- Re (space group P6₃/mmc), magnesium substitutional: PBEsol on r2SCAN geometries (remark: not checked against measurements) heat of solution of Mg from bulk magnesium 1.62 eV
- Si-site As at the coincidence heterointerface of NiSi₂(111) (Si termination) with TaN(0001) (WC prototype, Ta termination), 1 solute per 0.88 nm², 7:12 surface unit cell match, twist angle 10.9°, TaN strain -1% and -1%: r²SCAN (remark: not checked against measurements; an idealized interface, with no sites tried inside the TaN; the host has moments that may be an artifact; the conductor would break within itself first) surface segregation energy from a substitutional site in bulk NiSi₂ to the TaN fracture surface (negative if favorable) -2.83 eV
- hexagonal La₂O₃ (space group P3̄m1), complex formed by hafnium replacing lanthanum and a lanthanum vacancy defect, charge -3, spin 1/2, about C1 symmetry, nucleus: O with 4 La at 2.32 to 2.45 Å, 4.65 Å from the atom with the most spin: DD-PBE0 on HSE06 geometries (remark: not fully relaxed; probably depends on the cell's size) a_iso(¹⁷O) -2.15 MHz, anisotropic part b of the ¹⁷O hyperfine interaction (A∥ = a_iso + 2b) -4.07 MHz, ¹⁷O CQ 1.02 MHz, Voronoi spin population of the atom 0.078 electrons
- baddeleyite (ZrO₂), complex formed by germanium replacing zirconium and germanium replacing zirconium, charge -2, atom: Ge with 6 O at 1.86 to 2.25 Å, part of the defect: PBEsol ΔSCF on r2SCAN geometries (remark: such values missed their lab check) Ge 2p core-level binding energy shift relative to substitutional Ge on the Zr site in charge state 0 -0.42 eV
- polar orthorhombic (Pca21) HfO₂ with La on 6.25% of the cation sites and compensating vacancies on 1.56% of the O sites, (111) film, -3% biaxial strain, Hf₃₀La₂O₆₃ SQS cell, homogeneous polarization switching via Pbcm with O crossing the cation planes: r2SCAN+rVV10 (remark: this method missed its lab check; real films switch at far lower fields) ideal coercive field from the steepest point of the switching energy profile, forward 14.1 MV/cm, backward intrinsic coercive field (maximum-slope estimate from the switching path) 15.8 MV/cm
- *N₂H₄ → *NH₂NH + *H on Rh(211) predosed with chlorine to 5.6 atoms nm⁻², slab area 1.07 × 10⁻¹⁴ cm² per cell: rev-vdW-DF2 (remark: the layer rearranges into a higher form than its reference, and a lower one may exist) transition-state N–H bond length for the bond being broken 1.66 Å, magnitude of the imaginary frequency at the transition state in the rigid-slab approximation 644 cm⁻¹, transition-state net Bader charge of the adsorbate 0.06 e, ZPVE correction to the forward barrier height -0.25 eV
- polar orthorhombic (Pca21) ZrO₂ with Nd on 6.25% of the cation sites and compensating vacancies on 1.56% of the O sites, (111) film, equibiaxial strain +2%, one SQS realization (Zr₃₀Nd₂O₆₃), lowest unconstrained path found for polarization switching in 32 f.u.: LDA (remark: not checked against measurements; the saddle is unconfirmed; its saddle is one of uniform reversal) activation barrier for ferroelectric switching 22.1 meV per formula unit
- wurtzite GaN doped with 4.17% Fe on the cation sites, stress-free, Ga₄₆Fe₂N₄₈ SQS supercell, one configuration: GGA-PBEsol (remark: the same calculation in r2SCAN+rVV10 missed its lab check) ion-clamped dielectric constant perpendicular to c 6.15, high-frequency dielectric constant parallel to the c axis 6.36